Calculated properties

| Formula | Space group | Theory | Remark | top zone-centre optical mode [cm⁻¹] |
|---|---|---|---|---|
| diphosphorus triselenide | P-3m1 | LDA | without LO-TO splitting | 372 |